Simulation summary

crystal	space group	system	method	remark	result
Sr2PCl	R-3m	temperature: 300, mass of: Sr, mass: 40.1	Boltzmann equation in r2SCAN+rVV10, with Sr's mass set to 40.1	-	average lattice thermal conductivity at 300 K (BTE, r2SCAN) with the atomic mass of one element changed 3.04 W/m-K; largest eigenvalue of κ_lat (r2SCAN, phonon BTE, T = 300 K, one element's mass altered) 3.46 W/m-K; minimum over directions of the lattice thermal conductivity κl at 300 K from r2SCAN Boltzmann transport with mass substitution on one element 2.20 W/m-K; κ_lat anisotropy ratio (max/min) at 300 K from the r2SCAN phonon BTE with mass substitution on a single element 1.57; isotopically pure average lattice thermal conductivity at 300 K (r2SCAN, BTE, one element's mass changed) 3.08 W/m-K; mean relative phonon linewidth at 300 K (BTE, r2SCAN, one element's mass changed) 2.33 %
CrY3O6	R-3	temperature: 300, grain: 20, mass of: Cr, mass: 101.1	Boltzmann equation in r2SCAN, with Cr's mass set to 101.1	without scattering by spins	average lattice thermal conductivity at 300 K (BTE, r2SCAN) with the atomic mass of one element changed 13.85 W/m-K; largest eigenvalue of κ_lat (r2SCAN, phonon BTE, T = 300 K, one element's mass altered) 14.76 W/m-K; minimum over directions of the lattice thermal conductivity κl at 300 K from r2SCAN Boltzmann transport with mass substitution on one element 12.05 W/m-K; κ_lat anisotropy ratio (max/min) at 300 K from the r2SCAN phonon BTE with mass substitution on a single element 1.22; isotopically pure average lattice thermal conductivity at 300 K (r2SCAN, BTE, one element's mass changed) 13.88 W/m-K; a-axis lattice thermal conductivity κ_lat at 300 K with mass substitution on one element (r2SCAN, phonon BTE) 14.76 W/m-K
BaSn2P2	R-3m	temperature: 300, mass of: P, mass: 75.0	Boltzmann equation in r2SCAN+rVV10, with P's mass set to 75	without scattering by electrons	average lattice thermal conductivity at 300 K (BTE, r2SCAN) with the atomic mass of one element changed 3.86 W/m-K; largest eigenvalue of κ_lat (r2SCAN, phonon BTE, T = 300 K, one element's mass altered) 4.34 W/m-K; minimum over directions of the lattice thermal conductivity κl at 300 K from r2SCAN Boltzmann transport with mass substitution on one element 2.88 W/m-K; κ_lat anisotropy ratio (max/min) at 300 K from the r2SCAN phonon BTE with mass substitution on a single element 1.51; isotopically pure average lattice thermal conductivity at 300 K (r2SCAN, BTE, one element's mass changed) 3.90 W/m-K; a-axis lattice thermal conductivity κ_lat at 300 K with mass substitution on one element (r2SCAN, phonon BTE) 4.34 W/m-K
BiMgO3	R3	temperature: 300, mass of: Mg, mass: 65.4	Boltzmann equation in r2SCAN, with Mg's mass set to 65.4	-	average lattice thermal conductivity at 300 K (BTE, r2SCAN) with the atomic mass of one element changed 3.55 W/m-K; largest eigenvalue of κ_lat (r2SCAN, phonon BTE, T = 300 K, one element's mass altered) 3.62 W/m-K; minimum over directions of the lattice thermal conductivity κl at 300 K from r2SCAN Boltzmann transport with mass substitution on one element 3.52 W/m-K; κ_lat anisotropy ratio (max/min) at 300 K from the r2SCAN phonon BTE with mass substitution on a single element 1.03; isotopically pure average lattice thermal conductivity at 300 K (r2SCAN, BTE, one element's mass changed) 3.56 W/m-K; mean relative phonon linewidth at 300 K (BTE, r2SCAN, one element's mass changed) 3.40 %